Computed values

formula  system  theory  remark  Si-H bond length (charge state 0) [Å]  harmonic Si-H stretch wavenumber (charge state 0) [cm-1]  anharmonic Si-H stretch wavenumber (charge state 0) [cm-1]  harmonic Si-D stretch wavenumber (charge state 0) [cm-1]  anharmonic Si-D stretch wavenumber (charge state 0) [cm-1]
Si vacancy with added 4 H near the interface of HfO2/SiO2 on Si(001)  3.0 Å below the upper SiO2/Si(001) interface (interface 1), in the Si  DFT-r2SCAN  one site in one model; this method missed its lab check  1.474  2275  2208  1637  1602
Si dangling bond (backed by two Si and one O) with added H near the interface of SiO2 on Si(001) under 1.5% biaxial tension  0.8 angstroms inside the silicon from interface 2  DFT-r2SCAN  one site in one model; this method missed its lab check  1.466  2338  2282  1682  1653